Computed values

crystal, space group, theory, average interband ε₂ between 800 and 2500 nm
NbCoP2, "Pnma, No. 62", DFT-r2SCAN, 28
HfMn2B2, I4/mmm, DFT-r2SCAN, 29
PrPdSb, "P63/mmc, No. 194", DFT-r2SCAN, 15
Ru2Zn2Ge, P4/mbm, DFT-r2SCAN, 20
YAu3Zn2, "P63/mmc, No. 194", DFT-r2SCAN, 44
Nb2SiTe4, "P2/m, No. 10", r2SCAN+rVV10, 9.1
ScSi2, I41/amd, DFT-r2SCAN, 30
La3Ru2Ga9, Immm, DFT-r2SCAN, 42